DFT-PBEsol run on CuNi(112̄0) slab [P6̄m2, no. 187], 8.6 Å film (remark: doubtful) finished: total magnetic moment per atom = 0.19 μ_B/atom
DFT-PBE run on Sn₃S₅Se [R3, no. 146], isolated sheet, 2 layers (remark: doubtful) finished: VBM depth below vacuum = 6.65 eV
DFT (LDA) run on ScGe₂SbTe₅ [P3m1, no. 156], aluminum on the germanium site (AlGe) (site 2 of 2), 1 in 8 (remark: doubtful: it includes the strain energy of another functional's geometry) finished: ΔE_sub = -0.25 eV
DFT-PBEsol run on NaAsF₆(001) slab [Fm3̄m, no. 225], 4.0 Å film finished: E_surf = 0.09 J/m2
DFT-PBEsol run on SnSi₂O₆ [C2, no. 5], neutral oxygen vacancy defect (VO) (site 2 of 3), 36-atom cell, from the pure elements finished: formation energy = 5.28 eV
PET-OMAD-S (machine-learned potential) run on W₂NbTaAs₈ [Cm, no. 8] finished: E_f = -0.34 eV atom⁻¹
GFN1-xTB (tight binding) run on WNbSe₄ [P6̄m2, no. 187], neutral selenium vacancy defect (VSe) (next to 3 Nb), 24-atom cell finished: density of electronic states g(E) within roughly 0.4 eV on either side of the Fermi level = 0.472 states/eV per atom
DFT (LDA) run on TiIrO4 [Cmmm], neutral O vacancy (next to 2 Ir and 1 Ti), 24-atom cell, from the pure elements (remark: doubtful: it includes the strain energy of another functional's geometry) finished: formation energy = 4.67 eV
DFT-HSE06 run on WSSe, antimony on the sulfur site (SbS) in a sheet, 1 in 12 finished: calculated largest spacing between adjacent energy levels near the Fermi level = 1.548 eV, calculated E_LUMO − E_HOMO = 0.323 eV, highest spin magnetic moment among all atomic sites = 0.132 μB
DFT-PBEsol run on FeNi [R3̄m, no. 166], neutral nickel vacancy defect (VNi), 32-atom cell finished: density of electronic states g(E) within roughly 0.4 eV on either side of the Fermi level = 1.051 states/eV per atom, electron spin polarization in an energy window around EF = -47.14 %, net spin magnetisation per cell = 50.96 μB, highest spin magnetic moment among all atomic sites = 2.578 μB
PET-OMat-S (machine-learned potential) run on Ag₂Li₂Cl₃Br [R3m, no. 160] (remark: without LO-TO splitting) finished: ω_max(Γ) = 330 cm⁻¹
WC run on NaHg2SI [P4/mmm] (remark: doubtful: the cell and its end members may not have kept one structure) finished: formation energy referenced to the Pm3̄m phases of Na₃SI and Hg₃SI = -53.67 meV/atom
PBE0@PBE run on ZrNCl, neutral zirconium vacancy defect (VZr) in a sheet, 24-atom cell finished: highest spin magnetic moment among all atomic sites = 0.178 μB
DFT (LDA) run on Ge2N2O [Cmc21], (010) surface, 11.7 Å film finished: EA = 5.16 eV
DFT-PBE run on TiHfCN [R3m], neutral Hf vacancy, 28-atom cell finished: average outward breathing displacement of the defect's nearest neighbours = 0.089 angstrom, maximum change in position of a host atom = 0.109 angstrom
MACE-MPA-0 (machine-learned potential) run on WTa₃N₄ [Imm2, no. 44] finished: E_f = -0.87 eV atom⁻¹
PET-OMat-S (machine-learned potential) run on W₃GeSi₅ [Fmm2, no. 42] finished: lowest q = 0 optical phonon frequency ν_opt (minus sign if imaginary) = 121.7 cm⁻¹
PET-OMat-S (machine-learned potential) run on GeSi₃C₃Sn [P3m1, no. 156] finished: lowest q = 0 optical phonon frequency ν_opt (minus sign if imaginary) = 88.70 cm⁻¹
DFT-PBEsol run on Sn₄Pd, (110)-oriented film, about 8 Å thick, with Ge for the outermost Sn (remark: doubtful) finished: density of electronic states g(E) within roughly 0.2 eV on either side of the Fermi level = 0.432 states/eV per atom
DFT-PBE run on face-centered cubic Cd(111) slab, 7.6 Å film (remark: doubtful: the k-mesh, or the interpolation on it, may be too coarse) finished: density of electronic states g(E) within roughly 0.2 eV on either side of the Fermi level = 0.307 states/eV per atom
DFT-PBEsol run on MgLa2TiO6 [R-3], (11-20) surface, 5.6 Å film finished: ⟨dNN⟩ = 1.985 angstrom, height difference between the highest and lowest nuclei in the film = 4.831 angstrom, shortest interatomic contact = 1.826 angstrom
DFT-PBE run on Cd₂GeSiO₆ [R3, no. 146] finished: volume per atom = 11.3 Å³ per atom
HSEsol run on ZnSe(110) slab, 17.9 Å film finished: VBM depth below vacuum = 6.36 eV [experiment: ionisation energy = 6.82 eV ((110) face, photothreshold)]
DFT-r2SCAN run on TaNbAsP [Imm2], (010) surface, 5.1 Å film finished: E_vac − EF = 4.52 eV